SiC (space group P3m1) by DFT-PBEsol -> bulk modulus 222 GPa; vs observed: SiC (phase not stated): bulk modulus 217 GPa (ceramic, hot-pressed)
MnFeCo6 intermetallic (space group P4/mmm, no. 123) by PET-OMat-S (machine-learned potential) -> bulk modulus 93 GPa